Calculated properties

DFT-PBE gives D019 lanthanum trialuminide a net moment of 0.00 μB per atom. DFT-r2SCAN gives BaMn2O2(AsO4) in I4mm a net moment of 0.00 μB per atom.